CdZn3Se2Te2 (Pm) by DFT-r2SCAN => average electron effective mass 0.11 m₀